Computed values

We ran PBEsol ΔSCF on r2SCAN+rVV10 geometries on a C atom (bonded to 3 H and In) of intact adsorbed InMe3 on bare cubic TaN(100), distorted (coverage 0.65 per nm²) (remark: its lab check passed, but had no case like this; the thin slab distorts; the surface is metastable, as it has a lower form; the slab is probably too thin, so it may be 0.4 eV off; at best metastable, as a reacted form is lower) and found that its C 1s BE (vs. E_F, one-point calibration to experiment) is 284.37 eV.
We ran r2SCAN ΔSCF on r2SCAN+rVV10 geometries on a C atom (bonded to H and 2 C; one of 3 alike) of intact adsorbed pyridine on bare anatase-phase TiO2 (101) substrate (areal coverage of 0.86 per square nanometer) and found that its C 1s binding energy (referenced to the vacuum level of the adsorbate-free surface, calibrated to one measured line) is 290.88 eV.
We ran r2SCAN ΔSCF on r2SCAN+rVV10 geometries on a C atom (bonded to 3 H and B; one of 3 alike) of intact adsorbed BMe3 on Ir(111), with a quarter layer of O in fcc hollows (2×2) (coverage 0.98 per nm²) (remark: its lab check passed, but had no case like this) and found that its C 1s BE (vs. E_F, one-point calibration to experiment) is 281.87 eV.
We ran PBEsol ΔSCF on r2SCAN+rVV10 geometries on a C atom (in C9H15Pt; bonded to H, 2 C and Pt, and to Pt of the surface) of the adsorbed product of the step Pt(MeCp)Me3 → C9H15Pt* + H* (Pt(MeCp)Me3 dissociates at a C-H bond of the ring's methyl) on Pt(111), with a quarter layer of O in fcc hollows (2×2) (coverage 0.94 per nm²) (remark: its lab check passed, but had no case like this; the program warned about the relaxation's electronic state; the product may have lower forms) and found that its C 1s BE (vs. E_F, one-point calibration to experiment) is 284.23 eV.
We ran r2SCAN ΔSCF on r2SCAN+rVV10 geometries on a C atom (in C4F5; bonded to 2 F and C; C-F 1.30 to 1.31 Å, C-C 1.34 Å) of reacted hexafluorobutadiene (split into C4F5 (on Si) and F (on Si)) on 2×1-reconstructed Si(100) slab with both atoms of every dimer singly F-terminated (areal coverage of 0.85 per square nanometer) (remark: its lab check passed, but had no case like this; other products may be lower; less sure, as electrons probably drifted into a level that the hole pulls down) and found that its C 1s binding energy (referenced to the vacuum level of the adsorbate-free surface, calibrated to one measured line) is 295.22 eV.
We ran r2SCAN ΔSCF on r2SCAN+rVV10 geometries on a C atom (in C4CrO4; bonded to O and Cr) of reacted Cr(CO)6 (split into C4CrO4 (on Rh) and 2 × CO (on Rh)) on bare Rh(111) (coverage 1.01 per nm²) (remark: its lab check passed, but had no case like this; other products may be lower) and found that its C 1s BE (vs. E_F, one-point calibration to experiment) is 285.31 eV.
When a C atom (bonded to H, N and C; one of 2 alike) of intact adsorbed pyridine on clean Cu2O(111) slab (areal coverage of 0.81 per square nanometer) is calculated with r2SCAN ΔSCF on r2SCAN+rVV10 geometries (remark: its lab check passed, but had no case like this; another termination may be more stable; the surface is metastable, as it has a lower form; includes a rearrangement of the slab; less sure, as electrons probably drifted into a level that the hole pulls down), the C 1s binding energy (referenced to the vacuum level of the adsorbate-free surface, calibrated to one measured line) is 291.25 eV.
We ran r2SCAN ΔSCF on r2SCAN+rVV10 geometries on a C atom (in CH3; bonded to 3 H, and to Al of the surface) of reacted AlMe3 (split into C2H6Al (on Al and O) and CH3 (on Al)) on α-Al2O3(1-102) after hydroxylation, with 4.1 OH/nm² in terminal and 4.1 OH/nm² in bridging positions (areal coverage of 0.82 per square nanometer) (remark: its lab check passed, but had no case like this; other products may be lower) and found that its C 1s binding energy (referenced to the vacuum level of the adsorbate-free surface, calibrated to one measured line) is 287.51 eV.
When a C atom (bonded to 2 H and 2 C) of intact adsorbed butanal on clean W(110) (areal coverage of 0.88 per square nanometer) is calculated with PBEsol ΔSCF on r2SCAN+rVV10 geometries (remark: its lab check passed, but had no case like this), the C 1s BE (vs. E_F, one-point calibration to experiment) is 285.02 eV.
We ran PBEsol ΔSCF on r2SCAN+rVV10 geometries on a C atom (in a molecule with no bond to the surface; bonded to 3 H and O; one of 3 alike) of intact adsorbed SiPh(OMe)3 on silylated SiO2 (α-cristobalite, (101) face) with 2.4 –OSi(CH₃)₃ and 2.4 residual OH per nm² (areal coverage of 0.61 per square nanometer) (remark: its lab check passed, but had no case like this; one of several forms of this termination) and found that its C 1s binding energy (referenced to the vacuum level of the adsorbate-free surface, calibrated to one measured line) is 291.27 eV.
When a C atom (bonded to O and Mo; C-O 1.14 Å, C-Mo 2.06 Å; one of 2 alike) of intact adsorbed Mo(CO)6 on clean AlN(10-10) slab (areal coverage of 1.08 per square nanometer) is calculated with PBEsol ΔSCF on r2SCAN+rVV10 geometries (remark: its lab check passed, but had no case like this; a bond of the surface opens), the C 1s binding energy (referenced to the vacuum level of the adsorbate-free surface, calibrated to one measured line) is 290.70 eV.
When a C atom (in C3H7Si; bonded to 3 H and Si) of reacted SiMe3Cl (split into C3H7Si (on Ti), 2 × H (on Ti) and Cl (on Ti)) on clean Ti(0001) (areal coverage of 0.84 per square nanometer) is calculated with r2SCAN ΔSCF on r2SCAN+rVV10 geometries (remark: its lab check passed, but had no case like this; other products may be lower), the C 1s BE (vs. E_F, one-point calibration to experiment) is 284.42 eV.